{"compound": "6H-SiC", "space_group": "No. 186", "system": "input structure in space group P63mc", "method": "GFN1-xTB (tight binding)", "energy difference ΔE with respect to the R3m phase [meV per atom]": -0.89}